Relaxed structures from a DFT study of P on S's site in Ge4Se3S (P-1)

They can include metastable forms and reference structures, such as a clean host or a free molecule. Learned potentials proposed many of the starting structures, and made any amorphous part.

A periodic cell (Ge32PS7Se24, charge -1), relaxed in r2SCAN+rVV10:
64
Lattice="-11.7588 0.0165 -0.0215 3.5389 -2.9523 -10.8487 -3.7098 -11.5476 0.0072" pbc="T T T"
Ge -6.982 -7.552 -9.615
Ge -11.727 -13.471 -9.519
Ge -5.893 -13.458 -9.53
Ge -9.309 -10.511 -9.46
Ge -1.052 -7.714 -9.516
Ge -4.605 -4.795 -9.511
Ge -3.409 -10.605 -9.429
Ge 1.436 -4.845 -9.367
Se -1.106 -5.189 -9.255
Se -8.392 -13.794 -9.225
Se -2.468 -13.848 -9.228
Se -5.93 -10.934 -9.226
Se -0.056 -10.929 -9.235
Se -3.557 -8.079 -9.239
Se -9.482 -7.977 -9.231
Se -7.057 -5.101 -9.19
S -2.971 -10.971 -7.054
S -8.853 -10.885 -7.084
Se -6.519 -7.954 -7.085
S -4.076 -5.171 -7.12
Se -0.65 -8.018 -7.006
S -10.07 -5.112 -6.988
Se -1.715 -2.26 -7.043
Se -7.624 -2.097 -6.998
Ge -4.014 -7.556 -6.758
Ge -1.688 -4.812 -6.771
Ge -8.809 -13.294 -6.716
Ge -12.342 -10.569 -6.738
Ge -6.465 -10.469 -6.75
Ge -9.905 -7.527 -6.702
Ge 0.795 -1.836 -6.74
Ge -7.826 -4.517 -6.067
Ge -10.238 -9.732 -4.154
Ge -2.029 -6.968 -4.163
Ge 0.433 -4.007 -4.225
Ge -8.997 -1.156 -4.242
Ge -4.35 -9.785 -4.147
Ge -7.927 -6.902 -4.098
Ge -5.472 -3.933 -4.079
Ge -3.108 -1.136 -4.148
P -8.937 -3.578 -3.966
Se -10.173 -12.266 -3.867
Se -11.279 -6.542 -3.862
Se -4.306 -12.303 -3.785
S -1.972 -9.366 -3.784
S -7.856 -9.321 -3.826
Se -5.421 -6.474 -3.825
S -3.093 -3.547 -3.808
Se -10.759 -9.362 -1.655
Se -4.89 -9.355 -1.659
Se -2.475 -6.45 -1.654
Se -11.848 -3.623 -1.719
Se -9.395 -0.699 -1.707
Se -3.557 -0.656 -1.652
Se -8.352 -6.447 -1.63
Ge -8.523 -3.9 -1.582
Se -5.997 -3.557 -1.627
Ge -13.278 -9.725 -1.433
Ge -7.408 -9.678 -1.446
Ge -2.604 -3.919 -1.436
Ge -6.064 -1.017 -1.352
Ge -10.857 -6.827 -1.342
Ge -4.96 -6.837 -1.321
Ge -0.095 -1.146 -1.237

A periodic cell (Ge32PS7Se24, charge +1), relaxed in r2SCAN+rVV10:
64
Lattice="-11.7588 0.0165 -0.0215 3.5389 -2.9523 -10.8487 -3.7098 -11.5476 0.0072" pbc="T T T"
Ge -5.927 -13.403 -9.551
Ge -11.774 -13.446 -9.482
Ge -6.924 -7.696 -9.499
Ge -1.049 -7.675 -9.486
Ge -4.538 -4.773 -9.459
Ge -9.328 -10.581 -9.434
Ge -3.45 -10.559 -9.423
Ge 1.338 -4.781 -9.4
Se -9.435 -8.031 -9.259
Se -8.422 -13.785 -9.216
Se -2.524 -13.823 -9.17
Se -5.98 -10.878 -9.209
Se -0.083 -10.942 -9.172
Se -3.55 -8.018 -9.192
Se -7.05 -5.154 -9.248
Se -1.157 -5.135 -9.2
S -8.891 -10.916 -7.054
S -4.129 -5.116 -7.059
S -3.015 -10.899 -7.044
Se -6.534 -7.976 -6.994
Se -0.62 -8.01 -7.003
S -9.886 -5.215 -7
Se -7.638 -2.251 -6.984
Se -1.777 -2.191 -7.041
Ge -7.453 -4.788 -6.758
Ge -8.827 -13.327 -6.706
Ge -2.981 -13.298 -6.684
Ge -12.383 -10.54 -6.699
Ge -6.502 -10.54 -6.707
Ge -9.85 -7.689 -6.741
Ge -4.034 -7.522 -6.674
Ge -1.737 -4.719 -6.729
Ge 0.631 -4.312 -4.878
Ge -6.846 -12.637 -4.19
Ge -2.053 -6.908 -4.155
Ge -5.415 -3.979 -4.189
Ge -12.876 -12.623 -4.053
Ge -10.286 -9.774 -4.123
Ge -4.407 -9.709 -4.105
Ge -7.918 -6.909 -4.117
Se -11.274 -6.633 -3.904
S -3.028 -3.545 -3.939
Se -10.301 -12.342 -3.801
Se -4.338 -12.257 -3.83
S -7.89 -9.322 -3.802
S -2.027 -9.284 -3.767
Se -5.379 -6.524 -3.848
P -9.406 -3.459 -3.376
Se -11.292 -3.514 -1.996
Se -3.578 -0.643 -1.68
Se -4.913 -9.357 -1.612
Se -10.795 -9.326 -1.629
Se -8.301 -6.499 -1.588
Se -2.496 -6.337 -1.643
Ge -2.769 -3.859 -1.597
Se -5.7 -3.617 -1.637
Se -9.498 -0.498 -1.591
Ge -7.442 -9.67 -1.424
Ge -13.336 -9.542 -1.408
Ge -10.835 -6.781 -1.353
Ge -4.991 -6.829 -1.331
Ge -6.035 -1.078 -1.333
Ge -0.148 -1.135 -1.35
Ge -8.269 -4.026 -1.195

A periodic cell (Ge32PS7Se24, atomic moments summing to 0.7 μB), relaxed in r2SCAN+rVV10:
64
Lattice="-11.7588 0.0165 -0.0215 3.5389 -2.9523 -10.8487 -3.7098 -11.5476 0.0072" pbc="T T T"
Ge -11.768 -13.437 -9.556
Ge -6.979 -7.575 -9.572
Ge -5.887 -13.44 -9.505
Ge -9.331 -10.542 -9.461
Ge -1.091 -7.682 -9.502
Ge -4.588 -4.795 -9.459
Ge -3.437 -10.582 -9.402
Ge 1.365 -4.815 -9.41
Se -9.479 -8.003 -9.26
Se -8.39 -13.799 -9.23
Se -2.5 -13.824 -9.21
Se -5.959 -10.912 -9.2
Se -0.089 -10.914 -9.229
Se -3.585 -8.054 -9.191
Se -1.16 -5.152 -9.207
Se -7.072 -5.097 -9.169
S -8.881 -10.888 -7.079
Se -6.554 -7.954 -7.056
S -4.098 -5.133 -7.078
S -2.989 -10.948 -7.029
Se -0.656 -8.015 -6.998
S -10.025 -5.133 -7.036
Se -1.745 -2.228 -7.008
Se -7.628 -2.144 -7.04
Ge -2.938 -13.355 -6.7
Ge -8.813 -13.303 -6.726
Ge -12.359 -10.55 -6.732
Ge -6.499 -10.482 -6.715
Ge -9.903 -7.559 -6.742
Ge -4.048 -7.53 -6.706
Ge -1.709 -4.77 -6.712
Ge -7.703 -4.637 -6.451
Ge -11.216 -4.024 -4.267
Ge -8.927 -1.248 -4.268
Ge -10.225 -9.73 -4.154
Ge -4.349 -9.76 -4.136
Ge -2.021 -6.967 -4.144
Ge -7.951 -6.873 -4.072
Ge -3.116 -1.133 -4.12
Ge -5.499 -3.898 -4.047
P -8.814 -3.675 -4.001
Se -10.145 -12.281 -3.867
Se -11.26 -6.557 -3.868
Se -4.307 -12.285 -3.813
S -1.966 -9.372 -3.797
S -7.855 -9.323 -3.817
Se -5.437 -6.446 -3.828
S -3.082 -3.541 -3.809
Se -11.807 -3.615 -1.741
Se -9.384 -0.732 -1.722
Se -10.756 -9.371 -1.648
Se -4.897 -9.341 -1.648
Se -8.344 -6.462 -1.577
Se -2.467 -6.45 -1.649
Ge -8.507 -3.913 -1.62
Se -5.975 -3.559 -1.564
Se -3.553 -0.649 -1.617
Ge -2.571 -3.908 -1.456
Ge -13.271 -9.754 -1.449
Ge -7.417 -9.662 -1.445
Ge -10.85 -6.834 -1.346
Ge -4.961 -6.82 -1.327
Ge -0.095 -1.135 -1.302
Ge -6.056 -1.021 -1.348

A periodic cell (Ge32PS7Se24, charge +1), relaxed in r2SCAN+rVV10:
64
Lattice="-11.7588 0.0165 -0.0215 3.5389 -2.9523 -10.8487 -3.7098 -11.5476 0.0072" pbc="T T T"
Ge -11.783 -13.392 -9.576
Ge -5.878 -13.425 -9.55
Ge -3.45 -10.531 -9.454
Ge -6.965 -7.698 -9.522
Ge -1.098 -7.608 -9.517
Ge -9.293 -10.59 -9.436
Ge -4.495 -4.83 -9.417
Ge 1.351 -4.802 -9.391
Se -8.377 -13.822 -9.273
Se -2.491 -13.796 -9.216
Se -5.966 -10.895 -9.232
Se -0.07 -10.919 -9.214
Se -9.463 -8.065 -9.203
Se -3.589 -8.005 -9.177
Se -7.029 -5.156 -9.245
Se -1.172 -5.089 -9.17
S -8.835 -10.961 -7.068
S -2.993 -10.902 -7.072
S -9.924 -5.144 -7.056
Se -6.546 -7.972 -7.009
Se -0.661 -7.935 -7.004
S -4.098 -5.115 -7.024
Se -7.514 -2.303 -7.02
Se -1.735 -2.174 -7.028
Ge -8.674 -13.373 -6.76
Ge -7.519 -4.887 -6.769
Ge -2.935 -13.299 -6.743
Ge -6.459 -10.529 -6.736
Ge -0.616 -10.471 -6.747
Ge -9.902 -7.553 -6.699
Ge -4.042 -7.527 -6.662
Ge -1.704 -4.719 -6.668
Ge -12.337 -12.756 -4.903
Ge -10.175 -9.705 -4.2
Ge -4.374 -9.747 -4.158
Ge -7.927 -6.882 -4.101
Ge -1.999 -6.889 -4.149
Ge -5.526 -3.958 -4.061
Ge -3.149 -1.161 -4.145
Ge 0.328 -3.747 -4.002
Se -10.058 -12.228 -3.88
S -1.958 -9.366 -3.911
Se -4.322 -12.297 -3.821
S -7.826 -9.29 -3.793
Se -5.413 -6.498 -3.816
Se -11.265 -6.365 -3.844
S -3.139 -3.591 -3.787
P -9.15 -2.973 -3.3
Se -9.479 -1.093 -1.87
Ge -13.256 -9.9 -1.691
Se -10.813 -9.346 -1.716
Se -4.863 -9.365 -1.644
Se -8.362 -6.482 -1.61
Se -2.47 -6.518 -1.628
Se -12.036 -3.557 -1.57
Se -5.951 -3.578 -1.554
Se -3.554 -0.675 -1.63
Ge -7.386 -9.69 -1.409
Ge -10.89 -6.796 -1.363
Ge -2.759 -3.982 -1.396
Ge -4.966 -6.856 -1.321
Ge -0.238 -1.077 -1.317
Ge -6.067 -1.041 -1.322
Ge -8.405 -3.997 -1.129

A periodic cell (Ge32PS7Se24, charge +1), relaxed in r2SCAN+rVV10:
64
Lattice="-11.7588 0.0165 -0.0215 3.5389 -2.9523 -10.8487 -3.7098 -11.5476 0.0072" pbc="T T T"
Ge -11.8 -13.42 -9.565
Ge -5.901 -13.431 -9.478
Ge -9.34 -10.547 -9.461
Ge -1.12 -7.669 -9.486
Ge -6.98 -7.598 -9.532
Ge -3.461 -10.569 -9.376
Ge -4.583 -4.793 -9.423
Ge 1.32 -4.798 -9.42
Se -8.409 -13.794 -9.25
Se -9.491 -8.003 -9.291
Se -2.537 -13.802 -9.222
Se -5.983 -10.9 -9.181
Se -0.108 -10.898 -9.25
Se -3.612 -8.035 -9.16
Se -7.086 -5.1 -9.229
Se -1.199 -5.133 -9.188
S -8.912 -10.886 -7.076
S -10.026 -5.133 -7.052
Se -7.643 -2.158 -7.054
S -3.005 -10.945 -7.011
Se -0.664 -8.014 -6.992
Se -6.591 -7.925 -7.014
S -4.143 -5.109 -7.039
Se -1.773 -2.207 -6.98
Ge -9.908 -7.576 -6.774
Ge -2.956 -13.354 -6.708
Ge -8.821 -13.309 -6.748
Ge -0.612 -10.57 -6.729
Ge -6.531 -10.476 -6.698
Ge -4.077 -7.516 -6.672
Ge -1.743 -4.749 -6.695
Ge -7.683 -4.671 -6.594
Ge -11.157 -4.06 -4.326
Ge -8.874 -1.279 -4.309
Ge -10.207 -9.73 -4.159
Ge -4.35 -9.753 -4.123
Ge -2.008 -6.97 -4.14
Ge -3.12 -1.113 -4.076
Ge -7.93 -6.862 -4.026
Ge -5.509 -3.884 -3.98
P -8.74 -3.719 -4.027
Se -10.109 -12.299 -3.881
Se -11.227 -6.581 -3.899
Se -4.306 -12.284 -3.831
S -1.959 -9.377 -3.813
S -7.839 -9.325 -3.813
Se -5.423 -6.433 -3.813
S -3.084 -3.525 -3.803
Se -11.764 -3.625 -1.787
Se -9.36 -0.755 -1.754
Se -10.739 -9.375 -1.646
Se -4.877 -9.342 -1.63
Se -2.433 -6.466 -1.642
Ge -8.49 -3.931 -1.648
Se -3.551 -0.652 -1.571
Ge -13.255 -9.772 -1.473
Se -8.327 -6.468 -1.525
Ge -2.527 -3.919 -1.465
Se -5.97 -3.558 -1.498
Ge -7.404 -9.653 -1.441
Ge -10.843 -6.833 -1.375
Ge -6.064 -1.011 -1.351
Ge -4.93 -6.821 -1.306
Ge -0.067 -1.148 -1.336

A periodic cell (Ge72PS17Se54, charge +1), relaxed in r2SCAN+rVV10:
144
Lattice="7.2487 8.5952 -10.8559 7.1351 8.7137 10.8612 10.3895 -8.62 10.8881" pbc="T T T"
S 5.59 6.31 -7.014
Se 7.84 9.283 -6.971
Ge 8.013 6.739 -6.733
Ge 7.593 4.639 -4.074
Ge 10.133 7.549 -4.11
Se 4.221 4.889 -3.936
Se 10.135 5.003 -3.843
S 12.524 7.944 -3.795
Se 10.602 2.146 -1.644
Se 4.712 2.177 -1.647
Se 7.165 5.005 -1.578
Se 13.057 5.04 -1.616
Se 9.623 7.889 -1.642
Se 11.921 10.839 -1.63
Ge 11.776 13.375 -1.451
Ge 2.188 1.845 -1.435
Ge 8.069 1.847 -1.425
Ge 13.942 1.813 -1.438
Ge 4.632 4.727 -1.383
Ge 12.964 7.565 -1.433
Ge 9.431 10.434 -1.353
Ge 10.535 4.675 -1.338
Ge 7.143 7.502 -1.194
Ge 11.939 1.041 1.328
Ge 6.058 1.052 1.347
Ge 17.853 1.006 1.408
Ge 8.516 3.894 1.444
Ge 14.395 3.888 1.444
Ge 10.898 6.804 1.366
Ge 16.779 6.798 1.37
Ge 13.314 9.667 1.428
Ge 15.677 12.572 1.363
Se 3.552 0.681 1.633
Se 9.434 0.674 1.626
Se 15.328 0.651 1.647
Se 8.388 6.435 1.645
Se 14.272 6.428 1.624
Se 10.786 9.34 1.649
Se 13.166 12.213 1.631
Se 17.754 3.543 1.67
Se 5.98 3.586 1.655
Se 11.865 3.573 1.651
Se 16.67 9.336 1.663
Se 15.565 15.115 1.654
S 4.142 -2.227 3.801
S 10 -2.242 3.796
Se 6.477 0.703 3.844
Se 12.351 0.697 3.833
S 8.945 3.539 3.808
S 14.825 3.54 3.816
S 3.058 3.56 3.789
Se 17.183 6.452 3.85
S 7.86 9.309 3.806
S 13.751 9.303 3.796
Se 10.206 12.231 3.823
Se 5.407 6.483 3.877
Se 11.296 6.474 3.861
Se 16.075 12.245 3.856
Ge 12.378 -1.85 4.096
Ge 6.53 -1.847 4.12
Ge 3.128 1.136 4.127
Ge 8.999 1.115 4.116
Ge 14.863 1.123 4.119
Ge 5.444 3.925 4.138
Ge 11.329 3.923 4.137
Ge 7.926 6.888 4.142
Ge 13.825 6.877 4.118
Ge 10.241 9.677 4.132
Ge 16.129 9.684 4.145
Ge 12.731 12.525 4.127
Ge 17.222 3.9 4.158
Ge 14.739 -1.391 5.954
Ge 6.2 -3.999 6.731
Ge 12.072 -4.043 6.691
Ge 8.694 -1.042 6.665
Ge 5.13 1.787 6.743
Ge 11.012 1.846 6.706
Ge 7.593 4.759 6.728
Ge 13.462 4.789 6.736
Ge 9.918 7.576 6.746
Ge 15.792 7.598 6.743
Ge 12.388 10.529 6.724
Ge 18.272 10.509 6.726
Ge 19.329 4.692 6.761
S 11.097 -0.627 6.917
Ge 16.723 1.85 6.859
Se 8.735 -3.593 6.976
Se 7.648 2.197 7.009
Se 13.529 2.232 7.014
Se 6.56 7.965 7.017
Se 12.448 7.972 7.008
Se 18.327 7.963 7.008
Se 19.316 2.13 7.062
S 9.975 5.149 7.06
S 21.722 5.092 7.081
S 15.843 5.187 7.07
S 14.769 10.935 7.059
S 20.655 10.887 7.055
P 16.403 -0.54 7.549
Se 14.481 -0.609 8.908
Se 9.222 -6.445 9.226
Se 11.632 -3.483 9.183
Ge 11.494 -0.993 9.206
Se 8.321 -0.699 9.194
Se 10.568 2.255 9.206
Se 7.063 5.095 9.21
Se 12.936 5.107 9.225
Se 18.803 5.101 9.233
Se 9.469 8.023 9.24
Se 15.351 8.032 9.237
Se 21.233 7.988 9.232
Se 16.392 2.39 9.307
Ge 10.406 4.793 9.425
Ge 16.259 4.906 9.447
Ge 9.107 -3.911 9.48
Ge 8.093 1.848 9.499
Ge 13.964 1.816 9.507
Ge 6.965 7.632 9.509
Ge 12.846 7.646 9.513
Ge 18.728 7.633 9.506
Ge 14.291 3.981 12.216
Ge 20.18 3.952 12.209
Ge 13.031 -4.713 12.305
Ge 15.428 -1.815 12.258
Ge 11.957 1.059 12.308
Ge 17.835 1.051 12.32
Ge 16.708 6.848 12.287
Ge 10.855 6.861 12.295
Ge 22.581 6.852 12.308
Se 12.905 -2.162 12.442
Se 15.307 0.72 12.512
Se 11.79 3.605 12.488
Se 17.68 3.598 12.502
Se 14.183 6.519 12.499
Se 20.085 6.504 12.492
S 12.389 0.696 14.67
Se 14.708 3.627 14.709
Ge 12.466 -1.735 14.943
Ge 14.77 1.074 14.995
Ge 17.224 4.04 14.983
Ge 11.354 4.051 14.973
Ge 14.422 -1.075 17.601
Ge 16.872 1.894 17.607
S 19.253 2.278 17.942

A periodic cell (Ge72PS17Se54, atomic moments summing to 0.7 μB), relaxed in r2SCAN+rVV10:
144
Lattice="7.2487 8.5952 -10.8559 7.1351 8.7137 10.8612 10.3895 -8.62 10.8881" pbc="T T T"
S 5.407 6.379 -6.962
Ge 7.625 6.997 -6.02
Ge 7.568 4.617 -4.106
Ge 10.051 7.584 -4.133
Se 10.08 5.038 -3.836
S 12.426 7.984 -3.815
Se 4.703 2.183 -1.66
Se 9.497 7.946 -1.677
Se 10.582 2.174 -1.638
Se 7.114 5.091 -1.646
Se 12.989 5.087 -1.624
Ge 6.966 7.633 -1.595
Se 11.914 10.856 -1.647
Ge 13.943 1.835 -1.406
Ge 2.18 1.863 -1.434
Ge 8.054 1.857 -1.43
Ge 4.61 4.72 -1.357
Ge 12.841 7.629 -1.438
Ge 9.408 10.482 -1.364
Ge 11.772 13.393 -1.428
Ge 10.49 4.708 -1.334
Ge 15.663 12.683 1.34
Ge 6.051 1.02 1.354
Ge 11.952 1.022 1.366
Ge 17.854 0.977 1.395
Ge 8.522 3.886 1.44
Ge 10.887 6.8 1.36
Ge 16.77 6.791 1.373
Ge 13.325 9.702 1.444
Ge 14.399 3.889 1.455
Se 3.55 0.661 1.639
Se 9.446 0.651 1.641
Se 5.995 3.562 1.64
Se 8.38 6.428 1.626
Se 14.258 6.429 1.645
Se 10.799 9.34 1.646
Se 16.678 9.325 1.646
Se 15.35 0.632 1.673
Se 17.757 3.538 1.662
Se 11.87 3.561 1.668
Se 13.163 12.241 1.653
Se 15.565 15.124 1.798
S 4.171 -2.255 3.788
S 10.031 -2.248 3.807
Se 6.48 0.677 3.846
S 8.948 3.526 3.805
S 14.837 3.525 3.82
S 3.086 3.556 3.782
Se 5.41 6.473 3.825
S 7.867 9.303 3.772
S 13.766 9.311 3.799
Se 10.191 12.228 3.84
Se 16.092 12.227 3.835
Se 12.362 0.684 3.862
Se 18.234 0.791 3.914
Se 11.291 6.469 3.856
Se 17.167 6.463 3.871
Ge 6.529 -1.885 4.133
Ge 3.118 1.13 4.123
Ge 8.998 1.095 4.127
Ge 5.46 3.924 4.116
Ge 7.93 6.882 4.106
Ge 13.819 6.887 4.128
Ge 10.243 9.684 4.123
Ge 16.157 9.693 4.128
Ge 12.708 12.677 4.147
Ge 12.421 -1.869 4.164
Ge 14.879 1.103 4.151
Ge 11.328 3.915 4.151
Ge 17.22 3.889 4.169
Ge 6.193 -3.97 6.743
Ge 8.647 -0.996 6.738
Ge 14.511 -1.024 6.687
Ge 5.116 1.823 6.713
Ge 10.975 1.814 6.748
Ge 16.869 1.813 6.704
Ge 7.58 4.784 6.724
Ge 13.456 4.779 6.741
Ge 9.895 7.589 6.744
Ge 15.777 7.589 6.75
Ge 12.372 10.536 6.712
Ge 18.264 10.532 6.739
Ge 12.065 -3.979 6.761
Ge 19.348 4.76 6.752
P 16.894 -0.62 6.934
Se 8.705 -3.55 7.035
Se 14.572 -3.576 7.037
Se 7.632 2.232 7.02
Se 13.498 2.225 7.031
Se 19.396 2.218 7.032
Se 12.417 7.991 7.024
Se 18.304 7.984 7.035
S 11.018 -0.611 7.077
S 21.726 5.146 7.096
S 9.954 5.165 7.076
S 15.831 5.17 7.083
S 14.758 10.909 7.051
S 20.643 10.913 7.089
Se 9.218 -6.431 9.233
Se 11.621 -3.513 9.243
Se 14 -0.66 9.188
Se 8.114 -0.639 9.223
Se 16.42 2.247 9.207
Se 10.538 2.265 9.238
Se 7.049 5.122 9.21
Se 12.917 5.124 9.226
Se 18.8 5.105 9.231
Se 9.462 8.035 9.232
Se 15.328 8.037 9.239
Se 21.221 8.009 9.26
Ge 11.48 -0.967 9.439
Ge 10.391 4.802 9.45
Ge 16.268 4.779 9.44
Ge 9.122 -3.891 9.537
Ge 8.034 1.899 9.526
Ge 13.927 1.865 9.52
Ge 6.966 7.65 9.537
Ge 18.714 7.638 9.536
Ge 12.825 7.659 9.529
Ge 15.386 -1.811 12.21
Ge 14.304 3.966 12.213
Ge 20.181 3.966 12.23
Ge 13.022 -4.72 12.299
Ge 17.826 1.049 12.287
Ge 11.95 1.055 12.291
Ge 10.754 6.821 12.281
Ge 16.736 6.82 12.305
Ge 22.668 6.809 12.401
Se 12.88 -2.176 12.502
Se 15.299 0.725 12.512
Se 11.804 3.593 12.494
Se 17.674 3.588 12.507
Se 14.212 6.498 12.516
Se 20.107 6.493 12.536
S 12.388 0.699 14.66
Se 14.712 3.624 14.712
Ge 12.436 -1.727 14.992
Ge 14.765 1.074 14.998
Ge 11.351 4.044 14.976
Ge 17.231 4.046 14.993
Ge 14.413 -1.024 17.629
Ge 16.879 1.929 17.613
Se 16.933 -0.619 17.913
S 19.258 2.311 17.949

A periodic cell (Ge72PS17Se54, charge -1), relaxed in r2SCAN+rVV10:
144
Lattice="7.2487 8.5952 -10.8559 7.1351 8.7137 10.8612 10.3895 -8.62 10.8881" pbc="T T T"
Ge 10.343 9.75 -6.721
Ge 7.605 7.02 -5.999
Ge 7.555 4.624 -4.08
Ge 13.433 4.625 -4.104
Ge 10.014 7.593 -4.093
Ge 12.346 10.414 -4.112
Se 10.073 5.046 -3.82
S 12.401 7.983 -3.801
Se 4.7 2.169 -1.626
Se 10.572 2.171 -1.617
Se 7.115 5.072 -1.618
Se 12.986 5.081 -1.609
Ge 6.964 7.62 -1.572
Se 9.493 7.944 -1.63
Se 11.911 10.851 -1.613
Ge 2.176 1.836 -1.415
Ge 13.926 1.838 -1.402
Ge 8.044 1.852 -1.421
Ge 12.831 7.627 -1.423
Ge 9.394 10.485 -1.351
Ge 11.772 13.392 -1.41
Ge 4.6 4.709 -1.342
Ge 10.483 4.703 -1.314
Ge 15.629 12.71 1.339
Ge 6.028 1.047 1.367
Ge 11.939 1.042 1.385
Ge 17.832 1.004 1.423
Ge 10.862 6.828 1.374
Ge 16.745 6.828 1.385
Ge 8.502 3.911 1.457
Ge 14.388 3.915 1.47
Ge 13.29 9.73 1.46
Se 3.515 0.705 1.643
Se 5.974 3.588 1.645
Se 8.353 6.455 1.641
Se 10.765 9.364 1.65
Se 9.426 0.676 1.651
Se 15.32 0.664 1.679
Se 11.856 3.582 1.671
Se 17.734 3.57 1.656
Se 14.228 6.46 1.656
Se 16.642 9.36 1.654
Se 13.116 12.274 1.657
Se 15.528 15.163 1.729
S 4.125 -2.213 3.801
S 10.008 -2.229 3.823
S 14.822 3.548 3.836
S 3.063 3.586 3.8
S 8.933 3.552 3.824
S 7.84 9.327 3.798
S 13.734 9.347 3.821
Se 16.047 12.279 3.85
S 15.761 -2.213 3.949
Se 6.455 0.709 3.864
Se 12.346 0.702 3.882
Se 18.204 0.821 3.941
Se 5.381 6.501 3.852
Se 11.265 6.489 3.875
Se 17.145 6.487 3.879
Se 10.157 12.25 3.865
Ge 6.493 -1.856 4.131
Ge 8.979 1.119 4.139
Ge 5.441 3.95 4.13
Ge 7.906 6.906 4.127
Ge 13.795 6.923 4.144
Ge 10.223 9.705 4.135
Ge 16.129 9.746 4.144
Ge 18.56 12.685 4.131
Ge 12.412 -1.858 4.159
Ge 14.87 1.125 4.161
Ge 11.318 3.936 4.159
Ge 17.217 3.913 4.167
Ge 12.683 12.705 4.156
Ge 8.635 -1.002 6.75
Ge 14.502 -1.033 6.703
Ge 16.863 1.807 6.708
Ge 7.572 4.773 6.734
Ge 13.453 4.762 6.747
Ge 9.89 7.575 6.743
Ge 12.353 10.537 6.739
Ge 12.069 -3.999 6.769
Ge 10.976 1.794 6.755
Ge 19.348 4.755 6.764
Ge 15.771 7.577 6.761
Ge 18.246 10.533 6.753
Se 8.704 -3.557 7.034
Se 14.58 -3.597 7.049
P 16.892 -0.626 6.96
Se 7.625 2.221 7.02
Se 13.506 2.208 7.033
Se 19.406 2.214 7.04
Se 12.416 7.987 7.023
Se 18.301 7.983 7.037
S 11.014 -0.628 7.082
S 21.73 5.14 7.107
S 9.954 5.151 7.074
S 15.832 5.158 7.084
S 14.744 10.913 7.061
S 20.63 10.913 7.088
Se 8.106 -0.655 9.24
Se 14.005 -0.67 9.217
Se 10.543 2.245 9.248
Se 16.425 2.231 9.221
Se 7.052 5.098 9.228
Se 12.918 5.107 9.237
Se 18.799 5.105 9.249
Se 9.482 8.009 9.241
Se 9.202 -6.438 9.258
Se 11.618 -3.534 9.256
Se 15.338 8.029 9.254
Se 21.219 8.011 9.274
Ge 11.483 -0.985 9.446
Ge 16.268 4.769 9.448
Ge 9.113 -3.901 9.541
Ge 8.032 1.885 9.533
Ge 13.926 1.854 9.532
Ge 10.39 4.787 9.451
Ge 12.826 7.642 9.531
Ge 18.709 7.638 9.542
Ge 6.991 7.616 9.594
Ge 15.368 -1.783 12.228
Ge 14.274 3.996 12.232
Ge 20.158 3.988 12.248
Ge 13.001 -4.691 12.314
Ge 11.917 1.09 12.308
Ge 17.8 1.071 12.307
Ge 16.716 6.839 12.321
Ge 10.729 6.859 12.277
Ge 22.651 6.833 12.422
Se 12.856 -2.144 12.511
Se 15.273 0.751 12.511
Se 11.766 3.63 12.497
Se 17.643 3.615 12.51
Se 14.19 6.527 12.507
Se 20.084 6.516 12.523
S 12.36 0.73 14.681
Se 14.681 3.65 14.736
Ge 12.415 -1.697 15.003
Ge 14.744 1.099 15.003
Ge 17.208 4.064 15.003
Ge 14.423 -1.03 17.642
Ge 16.872 1.909 17.634
Se 16.939 -0.632 17.946
S 19.256 2.292 17.965
